Simulation summary

According to r2SCAN with semicore states, an O atom (bonded to 2 In and 1 Zn at 1.88 to 2.07 Å) in amorphous In-Ga-Zn oxide (In:Ga:Zn = 3:2:1) (defect-free, quenched sample 4) (remark: such values missed their lab check; a learned potential made the glass) has an oxygen-17 quadrupolar coupling C_Q of 6.02 MHz.
According to r2SCAN, an O atom (neighbours Ga at 1.82 Å (which has 4 O), Ga at 1.93 Å (5 O), Zn at 2.01 Å (4 O); 1.91 Å from the defect) at an O vacancy (charge +2; the missing O was bonded to 2 Ga and 1 Zn; nearest metals Zn at 2.1 Å, Ga at 2.1 Å, Ga at 2.5 Å, Ga at 3.1 Å and Ga at 3.7 Å) in amorphous Ga-Zn oxide (Ga:Zn = 1:1) (remark: such values missed their lab check; a learned potential made the glass; includes a lasting rearrangement of the glass) has an oxygen-17 quadrupolar coupling C_Q of 5.60 MHz and a η<sub>Q</sub> of 0.84.
At the LAK on r2SCAN geometries level, an O atom (bonded to 1 Ga and 2 Zn at 1.84 to 1.96 Å) in a-Ga-Zn-O (cation ratio Ga:Zn = 1:2) (no defects, quench #7) (remark: such values missed their lab check; a learned potential made the glass) shows an oxygen-17 quadrupolar coupling C_Q of -5.00 MHz.
At the LAK on r2SCAN geometries level, an O atom (bonded to 4 In; 3.37 Å from the defect) at an O vacancy with one H 2.9 Å away (charge -1; as H on metal; the missing O was bonded to 3 In and 1 Zn; the metals nearest to the vacant site are In at 1.9 Å, In at 2.1 Å, Zn at 2.2 Å, In at 2.2 Å and In at 3.6 Å) in amorphous In-Ga-Zn oxide (In:Ga:Zn = 4:1:1) (remark: such values missed their lab check; a learned potential made the glass; it may ionize in a larger cell; metals trap two of the electrons, and in HSE06 such forms are almost never as stable as charge +1) shows an oxygen-17 quadrupolar coupling C_Q of -2.78 MHz.
At the LAK on r2SCAN geometries level, an O atom (bonded to 2 Ga and 1 Zn; 2.49 Å from the defect) at interstitial H (charge -1; as a hydroxyl; nearest metals Ga at 2.4 Å, Ga at 2.5 Å, Ga at 2.9 Å, Ga at 3.0 Å and Ga at 3.2 Å) in amorphous Ga-Zn oxide (Ga:Zn = 5:1) (remark: such values missed their lab check; a learned potential made the glass; metals trap two of the electrons; includes a lasting rearrangement of the glass) shows an oxygen-17 quadrupolar coupling C_Q of 4.16 MHz.
According to LAK on r2SCAN geometries, an O atom (neighbours Ga at 1.83 Å (which has 4 O), Ga at 1.95 Å (5 O), In at 2.07 Å (4 O); 2.74 Å from the defect) at an O vacancy (charge +2; the missing O was bonded to 1 In and 2 Ga; nearest metals Ga at 2.2 Å, Ga at 2.4 Å, Ga at 2.8 Å, Ga at 2.8 Å and In at 2.9 Å) in a-In-Ga-O (cation ratio In:Ga = 1:5) (remark: such values missed their lab check; a learned potential made the glass) has an oxygen-17 quadrupolar coupling C_Q of 5.61 MHz and a η<sub>Q</sub> of 0.43.
According to r2SCAN, an O atom (neighbours Ga at 1.85 Å (which has 5 O), Ga at 2.00 Å (6 O), In at 2.13 Å (6 O); 2.84 Å from the defect) at interstitial H (charge -1; as H on metal; nearest metals Ga at 1.5 Å, Ga at 2.6 Å, Ga at 2.6 Å, In at 2.9 Å and Zn at 3.2 Å) in amorphous In-Ga-Zn-O (In:Ga:Zn = 1:4:1) (remark: such values missed their lab check; a learned potential made the glass; usually not the lowest form at this charge; includes a lasting rearrangement of the glass) has an oxygen-17 quadrupolar coupling C_Q of 4.48 MHz and a η<sub>Q</sub> of 0.88.
According to r2SCAN with semicore states, an O atom (bonded to 4 In at 2.16 to 2.22 Å) in In<sub>2</sub>O<sub>3</sub> in the amorphous state (no defects, quench #6) (remark: such values missed their lab check; a learned potential made the glass) has an oxygen-17 quadrupolar coupling C_Q of 1.80 MHz.
At the LAK on r2SCAN geometries level, an O atom (bonded to 1 In and 2 Ga; 3.85 Å from the defect) at interstitial H (charge -1; as a hydroxyl; nearest metals Ga at 2.3 Å, In at 2.5 Å, In at 2.5 Å, In at 2.8 Å and Ga at 3.1 Å) in a-In-Ga-O (cation ratio In:Ga = 1:2) (remark: such values missed their lab check; a learned potential made the glass; metals trap two of the electrons, and in HSE06 such forms are almost never as stable as charge +1; includes a lasting rearrangement of the glass) shows an oxygen-17 quadrupolar coupling C_Q of -5.11 MHz.
According to LAK on r2SCAN geometries, an O atom (bonded to 3 Ga; 3.60 Å from the defect) at interstitial H (charge +1; as a hydroxyl; nearest metals Ga at 2.4 Å, Zn at 2.5 Å, Zn at 2.6 Å, Ga at 2.7 Å and Ga at 3.0 Å) in a-Ga-Zn-O (cation ratio Ga:Zn = 2:1) (remark: such values missed their lab check; a learned potential made the glass; includes a lasting rearrangement of the glass) has an oxygen-17 quadrupolar coupling C_Q of 3.71 MHz.
According to r2SCAN with semicore states, an O atom (bonded to 4 Zn at 1.88 to 2.26 Å) in amorphous In-Ga-Zn-O (In:Ga:Zn = 5:1:6) (no defects, quench #5) (remark: such values missed their lab check; a learned potential made the glass) has an oxygen-17 quadrupolar coupling C_Q of 2.40 MHz.
At the HSE06 on r2SCAN geometries level, an O atom (bonded to 1 In and 2 Ga; 3.08 Å from the defect) at interstitial H (charge -1; as H on metal; nearest metals In at 1.9 Å, In at 2.0 Å, Ga at 2.7 Å, In at 3.2 Å and In at 3.2 Å) in a-In-Ga-O (cation ratio In:Ga = 3:1) (remark: such values missed their lab check; a learned potential made the glass; usually not the lowest form at this charge; includes a lasting rearrangement of the glass; the sign means little, as η is near 1) shows an oxygen-17 quadrupolar coupling C_Q of -4.58 MHz.
According to HSE06 on r2SCAN geometries, an O atom (bonded to 4 In; 3.68 Å from the defect) at interstitial H (charge -1; as a hydroxyl; nearest metals In at 2.4 Å, Zn at 2.5 Å, In at 2.7 Å, In at 2.9 Å and In at 2.9 Å) in a-In-Zn-O (cation ratio In:Zn = 5:1) (remark: such values missed their lab check; a learned potential made the glass; it may ionize in a larger cell; metals trap two of the electrons, and in HSE06 such forms are almost never as stable as charge +1) has an oxygen-17 quadrupolar coupling C_Q of 1.91 MHz.
At the r2SCAN level, an O atom (neighbours Ga at 1.97 Å (which has 4 O), Ga at 2.10 Å (5 O), In at 2.12 Å (6 O), In at 2.23 Å (7 O); 1.89 Å from the defect) at an O vacancy (charge +2; the missing O was bonded to 2 In and 1 Ga; nearest metals Ga at 2.0 Å, In at 2.3 Å, In at 2.5 Å, Ga at 2.7 Å and In at 3.0 Å) in a-In-Ga-O (cation ratio In:Ga = 2:1) (remark: such values missed their lab check; a learned potential made the glass) shows an oxygen-17 quadrupolar coupling C_Q of 1.67 MHz and a η<sub>Q</sub> of 0.77.
At the r2SCAN level, an O atom (bonded to 2 In and 1 Ga; 3.31 Å from the defect) at interstitial H (charge -1; as a hydroxyl; nearest metals Ga at 2.5 Å, In at 2.5 Å, In at 2.7 Å, In at 2.7 Å and In at 2.8 Å) in a-In-Ga-O (cation ratio In:Ga = 1:1) (remark: such values missed their lab check; a learned potential made the glass; it may ionize in a larger cell; metals trap two of the electrons, and in HSE06 such forms are almost never as stable as charge +1; includes a lasting rearrangement of the glass) shows an oxygen-17 quadrupolar coupling C_Q of 5.44 MHz and a η<sub>Q</sub> of 0.47.
According to HSE06 on r2SCAN geometries, an O atom (bonded to 3 In; to 3 In and 1 Zn without the defect; 3.40 Å from the defect) at interstitial H (charge +1; as a hydroxyl; nearest metals In at 2.6 Å, Zn at 2.6 Å, In at 2.7 Å, In at 2.7 Å and In at 3.0 Å) in amorphous In-Zn oxide (In:Zn = 2:1) (remark: such values missed their lab check; a learned potential made the glass; includes a lasting rearrangement of the glass) has an oxygen-17 quadrupolar coupling C_Q of 3.27 MHz.
According to HSE06 on r2SCAN geometries, an O atom (neighbours Zn at 1.89 Å (which has 4 O), Zn at 1.96 Å (4 O), In at 2.14 Å (5 O); 2.31 Å from the defect) at an O vacancy (charge +2; the missing O was bonded to 2 In and 2 Zn; nearest metals Zn at 2.3 Å, In at 2.3 Å, In at 2.3 Å, Zn at 2.8 Å and Zn at 3.2 Å) in amorphous In-Ga-Zn-O (In:Ga:Zn = 1:1:2) (remark: such values missed their lab check; a learned potential made the glass) has an oxygen-17 quadrupolar coupling C_Q of 3.51 MHz and a η<sub>Q</sub> of 0.33.
At the LAK on r2SCAN geometries level, an O atom (bonded to 1 In, 1 Ga and 1 Zn; 3.72 Å from the defect) at an O vacancy holding one H (charge -1; as H on metal; the missing O was bonded to 2 In and 1 Ga; nearest metals Ga at 2.0 Å, In at 2.4 Å, In at 2.4 Å, Zn at 3.1 Å and Ga at 3.1 Å) in amorphous In-Ga-Zn-O (In:Ga:Zn = 2:1:3) (remark: such values missed their lab check; a learned potential made the glass; it may ionize in a larger cell; metals trap two of the electrons, and in HSE06 such forms are almost never as stable as charge +1; includes a lasting rearrangement of the glass) shows an oxygen-17 quadrupolar coupling C_Q of 4.23 MHz.
At the HSE06 on r2SCAN geometries level, an O atom (bonded to 1 In and 3 Zn; 3.36 Å from the defect) at interstitial H (charge +1; as a hydroxyl; nearest metals Zn at 2.3 Å, Zn at 2.5 Å, Zn at 2.5 Å, Zn at 2.5 Å and In at 2.6 Å) in a-In-Zn-O (cation ratio In:Zn = 1:3) (remark: such values missed their lab check; a learned potential made the glass) shows an oxygen-17 quadrupolar coupling C_Q of 3.71 MHz.
According to LAK on r2SCAN geometries, an O atom (bonded to 2 In and 2 Ga at 1.91 to 2.38 Å) in amorphous In-Ga-Zn-O (In:Ga:Zn = 2:1:2) (no defects, quench #7) (remark: such values missed their lab check; a learned potential made the glass) has an oxygen-17 quadrupolar coupling C_Q of 2.97 MHz.
According to LAK on r2SCAN geometries, an O atom (bonded to 4 In; 3.36 Å from the defect) at interstitial H (charge +1; as a hydroxyl; nearest metals In at 2.4 Å, In at 2.6 Å, In at 2.7 Å, In at 2.8 Å and In at 3.1 Å) in amorphous In-Ga-Zn-O (In:Ga:Zn = 10:1:1) (remark: such values missed their lab check; a learned potential made the glass; the sign means little, as η is near 1) has an oxygen-17 quadrupolar coupling C_Q of 2.72 MHz.
According to LAK on r2SCAN geometries, an O atom (bonded to 3 Ga at 1.79 to 1.95 Å) in amorphous Ga2O3 (defect-free, quenched sample 8) (remark: such values missed their lab check; a learned potential made the glass) has an oxygen-17 quadrupolar coupling C_Q of 4.67 MHz.
At the LAK on r2SCAN geometries level, an O atom (bonded to 1 In and 2 Ga; 3.35 Å from the defect) at interstitial H (charge +1; as a hydroxyl; nearest metals In at 2.6 Å, In at 2.6 Å, In at 2.6 Å, Zn at 2.7 Å and Zn at 3.0 Å) in InGaZnO<sub>4</sub> quenched into the amorphous state at 3 K ps⁻¹ (remark: such values missed their lab check; a learned potential made the glass) shows an oxygen-17 quadrupolar coupling C_Q of 4.96 MHz.
At the HSE06 on r2SCAN geometries level, an O atom (bonded to 4 Zn; 3.72 Å from the defect) at an O vacancy holding one H (charge -1; as H on metal; the missing O was bonded to 1 Ga and 3 Zn; nearest metals Ga at 1.7 Å, Zn at 1.8 Å, Zn at 2.3 Å, Zn at 2.6 Å and Zn at 3.1 Å) in a-Ga-Zn-O (cation ratio Ga:Zn = 1:5) (remark: such values missed their lab check; a learned potential made the glass; it may ionize in a larger cell; metals trap two of the electrons, and in HSE06 such forms are almost never as stable as charge +1) shows an oxygen-17 quadrupolar coupling C_Q of 3.71 MHz.